With PET-MAD-S 1.6 (machine-learned potential), we obtain for a neutral H interstitial in Si₂Sn (space group P2/m) (24-atom cell, Si-rich) a formation energy of 1.3 eV.